Computed values

Be2Si2SbP3 (space group C2) was studied in r²SCAN, where its E$_{form}$ equals -0.28 eV/atom.